According to ωB97M-V//ωB97X-D3(BJ), the vapor-phase ligand metathesis of SiHCl3 with GeH4 giving SiH2Cl2 and GeH3Cl (remark: not checked against measurements) has a reaction enthalpy at 298 K of 29.3 kJ/mol, a Gibbs energy of reaction at 100 °C and 1 bar of 22.1 kJ/mol, a Gibbs energy of reaction at 200 °C and 1 bar of 20.1 kJ/mol, a Gibbs energy of reaction at 300 °C and 1 bar of 18.3 kJ/mol and a Gibbs energy of reaction at 400 °C and 1 bar of 16.4 kJ/mol.
At the ωB97M-V//ωB97X-D3(BJ) level, the gas-phase abstraction Ir(EtCp)(CO)2 + CH3 → Ir(cyclo[C(CHCH3)CHCHCHCH])(CO)2 + CH4 (remark: this method missed its lab check on transition metals' reaction enthalpies) shows a reaction enthalpy at 298 K of -66.1 kJ/mol, a Gibbs energy of reaction at 100 °C and 1 bar of -68.5 kJ/mol, a Gibbs energy of reaction at 200 °C and 1 bar of -68.8 kJ/mol, a Gibbs energy of reaction at 300 °C and 1 bar of -69.1 kJ/mol and a Gibbs energy of reaction at 400 °C and 1 bar of -69.3 kJ/mol.
At the CCSD(T)//ωB97X-D3(BJ) level, the vapor-phase ligand metathesis of BHBr2 with SiH4 giving BH2Br and SiH3Br (remark: not checked against measurements) shows a reaction enthalpy at 298 K of -5.2 kJ/mol.
At the r2SCAN-D4//ωB97X-D3(BJ) level, the gas-phase reaction between SiH3N(CH3)2 and atomic F yielding SiH2N(CH3)2 and HF by abstraction shows a reaction enthalpy at 298 K of -202.6 kJ/mol.
According to CCSD(T)//ωB97X-D3(BJ), the oxidative addition Rh(CH2CHCH2)(CO)(g) + HBr(g) → RhH(CH2CHCH2)Br(CO)(g) (remark: the same calculation in ωB97M-V missed its lab check on transition metals' reaction enthalpies) has a reaction enthalpy at 298 K of -129.4 kJ/mol.
According to ωB97M-V//ωB97X-D3(BJ), the gas-phase ligand exchange SiHBr3 + AlH3 → SiH2Br2 + AlH2Br (remark: not checked against measurements) has a reaction enthalpy at 298 K of -75.6 kJ/mol, a Gibbs energy of reaction at 100 °C and 1 bar of -83.0 kJ/mol, a Gibbs energy of reaction at 200 °C and 1 bar of -85.2 kJ/mol, a Gibbs energy of reaction at 300 °C and 1 bar of -87.3 kJ/mol and a Gibbs energy of reaction at 400 °C and 1 bar of -89.4 kJ/mol.
According to PW6B95-D3(BJ)//ωB97X-D3(BJ), the gas-phase oxidative addition Rh(C2H4)2(acac) + HI → RhH(C2H4)2(acac)I (acac: acetylacetonate) (remark: the same calculation in ωB97M-V missed its lab check on transition metals' reaction enthalpies; a species has a lower, rearranged form) has a reaction enthalpy at 298 K of -24.5 kJ/mol.
At the ωB97M-V//ωB97X-D3(BJ) level, the gas-phase reaction Hf(CH3O)(MeCp)2(CH3) + SiH(NH2)3 → HfH(CH3O)(MeCp)(CH3) + Si(NH2)3(cyclo[C(CH3)CHCHCHCH]) (second reactant: a molecular model of a hydride on nitride; surface modeled: silicon nitride) (remark: not checked against measurements) shows a reaction enthalpy at 298 K of 162.0 kJ/mol, a Gibbs energy of reaction at 100 °C and 1 bar of 146.0 kJ/mol, a Gibbs energy of reaction at 200 °C and 1 bar of 142.3 kJ/mol, a Gibbs energy of reaction at 300 °C and 1 bar of 138.7 kJ/mol and a Gibbs energy of reaction at 400 °C and 1 bar of 135.0 kJ/mol.